Computed values

VSi2 (I4/mmm) by PBEsol (remark: without LO-TO splitting) => top optical phonon 405 cm-1
O4RuTa (Cmmm, no. 65) by MACE-MPA-0 (machine-learned potential) (remark: without LO-TO splitting) => top optical phonon 641 cm-1
YLiOSe (P3m1), on the lattice of YLiOTe by PBE (remark: without LO-TO splitting) => top optical phonon 438 cm-1
TaNbN2 (P-6m2) by PET-OMat-S (machine-learned potential) (remark: without LO-TO splitting) => top optical phonon 621 cm-1
AgGa3 (Cmmm, no. 65) by SevenNet-l3i5 (machine-learned potential) (remark: doubtful: it relaxed to a cell whose proportions differ from the given one's by over 8%; without LO-TO splitting) => top optical phonon 174 cm-1
Cu2InO4Sc (P2/m, no. 10) by PBEsol (remark: without LO-TO splitting) => top optical phonon 671 cm-1
BrK, two-dimensional (2D) nanosheet by LDA (remark: without LO-TO splitting) => top optical phonon 149 cm-1
Eu2SeTe (R-3m, no. 166) by SevenNet-l3i5 (machine-learned potential) (remark: without LO-TO splitting) => top optical phonon 109 cm-1
TaNb (Cmmm), +1.5% shear strain between [010] and [001] by PBEsol (remark: without LO-TO splitting) => top optical phonon 168 cm-1
MgO2Zn (P-4m2, no. 115) by PBEsol (remark: without LO-TO splitting) => top optical phonon 537 cm-1
IrW (P4/mmm, no. 123) by PBE (remark: without LO-TO splitting) => top optical phonon 149 cm-1
Mo3W (Pmma, no. 51) by EAM (force field) (remark: without LO-TO splitting) => top optical phonon 279 cm-1
GaInO4Zn (R3m, no. 160) by PBE (remark: without LO-TO splitting) => top optical phonon 602 cm-1
AlAs2Ga2Sb (P3m1, no. 156) by PBEsol (remark: without LO-TO splitting) => top optical phonon 331 cm-1
CuPt-ordered AlAs2Ga (R3m, no. 160) by GFN1-xTB (tight binding) (remark: without LO-TO splitting) => top optical phonon 322 cm-1
BaSe6SrZr2 (P-6m2, no. 187) by SevenNet-0 (machine-learned potential) (remark: without LO-TO splitting) => top optical phonon 257 cm-1